Within PBEsol on HSE06 geometries, Cu_Si in Si (charge 0, spin 1/2, about Cs symmetry, nucleus: Cu with 4 Si at 2.28 to 2.37 Å, part of the defect, 2.37 Å from the atom with the most spin) (remark: not the lowest state that a search found; not HSE06's ground state; a mean over unlike nuclei or directions; may be spin-contaminated; sensitive to the k-mesh) is found to have a Voronoi spin population of the atom of 0.142 electrons.